Calculated properties

| Formula | Symmetry | System | Theory | Remark | Result | experiment |
|---|---|---|---|---|---|---|
| ZnMgSe<sub>2</sub> | P-4m2 | tin dopant on a magnesium site, an ordered alloy | r2SCAN+rVV10 with HSE06 band edges | the host's gap may be too narrow | (+2/+1) CTL above the VBM 1.37 eV; (+2/+1) CTL below the CBM 1.57 eV; (+1/0) CTL above the VBM 1.78 eV; (+1/0) CTL below the CBM 1.16 eV | - |
| zinc-blende CdS | F-43m | bromine dopant on a sulfur site | HSE06 + a hydrogenic model with r2SCAN's band mass | this method missed its lab check | (+1/0) CTL above the VBM 2.08 eV; (+1/0) CTL below the CBM 0.03 eV | CdS (P63mc): defect level below the conduction band 0.03 eV (for Br, donor, S site) |
| monoclinic ZrO<sub>2</sub> | - | arsenic dopant on an oxygen site, on the O site with 3 Zr neighbours at a mean 2.09 Å, net spin 1 μB at charge +6 and 0 μB at charge +5, in a metastable form at charge +6 | DD-r2SCAN | it has rearranged away from the named sites; one charge is never the lowest (negative U); an unsure charge correction; the host itself traps this carrier about as well | (+6/+5) CTL above the VBM 0.38 eV; (+6/+5) CTL below the CBM 5.63 eV | - |
| Al<sub>7</sub>BN<sub>8</sub> | Cm | rhenium dopant on a boron site, an ordered alloy | r2SCAN with HSE06 band edges | spin-orbit coupling matters here, and is left out; less sure for a partly filled d or f shell; the host's gap may be too narrow | (+2/+1) CTL above the VBM 2.20 eV; (+2/+1) CTL below the CBM 2.88 eV; (+1/0) CTL above the VBM 2.98 eV; (+1/0) CTL below the CBM 2.10 eV; (0/-1) CTL above the VBM 4.07 eV; (0/-1) CTL below the CBM 1.02 eV | - |
| ferroelectric LiTaO3 | R3c | Pt on Li's site | r2SCAN with HSE06 band edges | spin-orbit coupling matters here, and is left out; less sure for a partly filled d or f shell; the host's gap is unsure | (+3/+1) CTL above the VBM 3.24 eV; (+3/+1) CTL below the CBM 2.20 eV; (+1/-1) CTL above the VBM 3.42 eV; (+1/-1) CTL below the CBM 2.02 eV | - |
| α-Al<sub>2</sub>O<sub>3</sub> | - | interstitial tantalum, net spin 0 μB at charge +3 and 1 μB at charge +2, in a metastable form at charge +2 | DD-r2SCAN | one charge is never the lowest (negative U); it has rearranged away from the named sites | (+3/+2) CTL above the VBM 6.42 eV; (+3/+2) CTL below the CBM 3.73 eV | - |
| diamond cubic Si | Fd-3m | zinc-tin pair (Zn<sub>Si</sub>–Sn<sub>Si</sub>), net spin 1 μB at charge -1 and 0 μB at charge -2 | HISS | this method missed its lab check | (-1/-2) CTL above the VBM 1.12 eV; (-1/-2) CTL below the CBM 0.30 eV | - |
| wurtzite AlN | - | manganese dopant on an aluminum site, net spin 4 μB at charge 0 and 5 μB at charge -1 | DD-r2SCAN | - | (0/-1) CTL above the VBM 2.62 eV; (0/-1) CTL below the CBM 4.03 eV | AlN (P63mc): defect level above the valence band 2.6 eV (for Mn, deep acceptor, photoionization absorption bands) |
| rhombohedral AlLaO<sub>3</sub> | - | interstitial tungsten | DD-RSH-CAM | a lower state may be missing; spin-orbit coupling matters here, and is left out; less sure for a partly filled d or f shell; r2SCAN misplaces the host's 4f levels; a charge may not be stable; the host's gap may be too wide; this method missed its lab check | (+1/0) CTL above the VBM 5.23 eV; (+1/0) CTL below the CBM 1.19 eV; (0/-1) CTL above the VBM 5.45 eV; (0/-1) CTL below the CBM 0.97 eV; (-1/-2) CTL above the VBM 6.41 eV; (-1/-2) CTL below the CBM 0.01 eV | - |
| 3C-SiC | F-43m | interstitial N, net spin 1 μB at charge +2 and 0 μB at charge +1 | r2SCAN | the spin is unsure; a lower electronic state was found; this method missed its lab check | (+2/+1) CTL above the VBM 0.14 eV; (+2/+1) CTL below the CBM 1.58 eV | - |
| HfZrO4 | Pc | S on O's site, on the O site with 2 Hf + 1 Zr neighbours at a mean 2.11 Å, net spin 0 μB at charge +2 and 1 μB at charge +1, in a metastable form at charge +1 | DD-r2SCAN | one charge is never the lowest (negative U) | (+2/+1) CTL above the VBM 2.66 eV; (+2/+1) CTL below the CBM 3.67 eV | - |
| boron ad-atom on a single freestanding sheet of 2H-phase MoTe<sub>2</sub> | - | - | r2SCAN+rVV10 | the same atoms are lower as another defect; such values missed their lab check | (+1/0) CTL above the VBM 0.58 eV; (+1/0) CTL below the CBM 0.59 eV; (+1/0) transition level referenced to vacuum -4.50 eV; (0/-1) CTL above the VBM 1.23 eV; (0/-1) CTL below the CBM -0.06 eV; (0/-1) transition level referenced to vacuum -3.84 eV | - |
| Ir_i in amorphous GeS<sub>2</sub> | - | mean over cells' lowest sites | r2SCAN+rVV10 on r2SCAN geometries | not checked against measurements; a learned potential made the glass; the guest binds to a flaw of the glass in some cells | (+1/0) CTL above the VBM 0.33 eV; (0/-1) CTL above the VBM 0.64 eV | - |
| C_N (inner site) in free-standing monolayer MoSi<sub>2</sub>N<sub>4</sub> | - | - | r2SCAN+rVV10 + spin-orbit coupling | a shallow level, mostly set by the cell's size; depends on the cell's size; such values missed their lab check | (0/-1) CTL above the VBM 0.43 eV; (0/-1) CTL below the CBM 1.48 eV; (0/-1) transition level referenced to vacuum -5.05 eV | - |
| manganese ad-atom on a single freestanding sheet of 2H-phase MoS<sub>2</sub> | - | - | r2SCAN+rVV10 | such values missed their lab check | (+2/+1) CTL above the VBM -0.41 eV; (+2/+1) CTL below the CBM 2.17 eV; (+2/+1) transition level referenced to vacuum -6.57 eV; (+1/0) CTL above the VBM 1.32 eV; (+1/0) CTL below the CBM 0.45 eV; (+1/0) transition level referenced to vacuum -4.84 eV | - |
| zinc-blende InP | F-43m | Pt on In's site, net spin 2 μB at charge +1 and 3 μB at charge 0 | HSE06 | the spin is unsure | (+1/0) CTL above the VBM 0.29 eV; (+1/0) CTL below the CBM 1.06 eV | - |
| low quartz (SiO<sub>2</sub>) | - | nitrogen-carbon pair (N<sub>O</sub>–C<sub>Si</sub>), in its lowest form at each charge | HSE06 | not checked against measurements | (0/-1) CTL above the VBM 3.92 eV; ∂(ε(0/-1) − E<sub>VBM</sub>)/∂P 36 meV/GPa; pressure dependence of the (0/-1) level depth below E<sub>C</sub>, d(E<sub>C</sub> − E<sub>T</sub>)/dP 69 meV/GPa | - |
| wurtzite GaN | - | cadmium-cadmium pair (Cd<sub>Ga</sub>–Cd<sub>Ga</sub>), net spin 1 μB at charge -1 and 0 μB at charge -2 | r2SCAN | the pair isn't bound at some charges; this method missed its lab check | (-1/-2) CTL above the VBM 0.98 eV; (-1/-2) CTL below the CBM 1.39 eV | - |
| W_i in amorphous GeS<sub>2</sub> | - | mean over cells' lowest sites | PBEsol on r2SCAN geometries | not checked against measurements; a learned potential made the glass; the guest binds to a flaw of the glass in some cells; charge or spin leaves the guest in some cells; an electronic state is unsure | (+1/0) CTL above the VBM 0.08 eV | - |
| TiZrPb<sub>2</sub>O<sub>6</sub> | R3m | interstitial silver | r2SCAN with HSE06 band edges | a lower state may be missing; less sure for a partly filled d or f shell; a charge may not be stable; the host's gap is unsure | (+3/+2) CTL above the VBM 0.91 eV; (+3/+2) CTL below the CBM 2.97 eV; (+2/+1) CTL above the VBM 1.12 eV; (+2/+1) CTL below the CBM 2.76 eV | - |
| cubic GaAs | - | vacancy-tellurium pair (V<sub>As</sub>–Te<sub>As</sub>), net spin 0 μB at charge +2 and 1 μB at charge +1 | DD-r2SCAN | one charge is never the lowest (negative U) | (+2/+1) CTL above the VBM 0.61 eV; (+2/+1) CTL below the CBM 0.74 eV | - |
| C-type La<sub>2</sub>O<sub>3</sub> | - | lead dopant on a lanthanum site, on the 8a site with 6 O neighbours at a mean 2.45 Å | DD-RSH-CAM | spin-orbit coupling matters here, and is left out; r2SCAN misplaces the host's 4f levels; a charge may not be stable; the host's gap may be too wide; this method missed its lab check | (-1/-2) CTL above the VBM 5.41 eV; (-1/-2) CTL below the CBM 0.81 eV; (-2/-3) CTL above the VBM 5.48 eV; (-2/-3) CTL below the CBM 0.74 eV | - |
| HfSiO4 | I41/amd | Si on Hf's site next to a vacancy of Hf, in its lowest form at each charge | DD-r2SCAN | not checked against measurements | (-1/-2) CTL above the VBM 2.35 eV; ∂(ε(-1/-2) − E<sub>VBM</sub>)/∂P 12 meV/GPa; pressure dependence of the (-1/-2) level depth below E<sub>C</sub>, d(E<sub>C</sub> − E<sub>T</sub>)/dP 12 meV/GPa | - |
| Si2N2O | Cmc21 | Al on Si's site next to interstitial H, in its lowest form at each charge | HSE06 | not checked against measurements | (+1/0) CTL above the VBM 0.03 eV; ∂(ε(+1/0) − E<sub>VBM</sub>)/∂P 11 meV/GPa; pressure dependence of the (+1/0) level depth below E<sub>C</sub>, d(E<sub>C</sub> − E<sub>T</sub>)/dP 46 meV/GPa | - |
| Si2CN4 | Aea2 | Zr on C's site | HSE06 | less sure for a partly filled d or f shell; the carriers may be the host's own; a charge may not be stable; the host's gap may be too narrow | (+2/+1) CTL above the VBM 0.66 eV; (+2/+1) CTL below the CBM 5.12 eV | - |
| additional Sc atom in F-doped silica glass (SiOF) with 7% F | - | mean over cells' lowest sites | HSE06 on r2SCAN geometries | not checked against measurements; the glass is a bond-switching model | (+3/+2) CTL above the VBM 2.16 eV; (+2/+1) CTL above the VBM 3.21 eV; (+1/0) CTL above the VBM 5.82 eV | - |
| baddeleyite-type HfO<sub>2</sub> | - | interstitial tungsten, net spin 0 μB at charge 0 and 1 μB at charge -1 | HISS | the spin is unsure; this method missed its lab check | (0/-1) CTL above the VBM 5.81 eV; (0/-1) CTL below the CBM 0.77 eV | - |
| InAlP2 | P-4m2 | Ag on Al's site | r2SCAN with HSE06 band edges + a polaron self-interaction correction | may be too deep; less sure for a partly filled d or f shell; a charge may not be stable | (-1/-2) CTL above the VBM 1.15 eV; (-1/-2) CTL below the CBM 1.12 eV | - |
| CuAu-ordered AlGaAs<sub>2</sub> | P-4m2 | barium dopant on an aluminum site, an ordered alloy | r2SCAN with HSE06 band edges + a polaron self-interaction correction | may be too deep; this method missed its lab check | (0/-1) CTL above the VBM 0.88 eV; (0/-1) CTL below the CBM 0.97 eV | - |
| Al<sub>3</sub>InAs<sub>4</sub> | P-43m | sulfur dopant on an arsenic site, an ordered alloy | DD-RSH-CAM | this method missed its lab check | (+1/-1) CTL above the VBM 2.14 eV; (+1/-1) CTL below the CBM 0.12 eV | - |
| cubic Y<sub>2</sub>O<sub>3</sub> | Ia-3 | interstitial nickel | DD-RSH-CAM | a lower state may be missing; less sure for a partly filled d or f shell; a charge may not be stable; the carriers may be the host's own; the host's gap may be too wide; this method missed its lab check | (-2/-3) CTL above the VBM 7.01 eV; (-2/-3) CTL below the CBM 0.07 eV | - |
| c-BP | - | scandium dopant on a boron site | DD-RSH-CAM | not converged with the cell's size; less sure for a partly filled d or f shell; a charge may not be stable | (+2/+1) CTL above the VBM 0.30 eV; (+2/+1) CTL below the CBM 1.65 eV | - |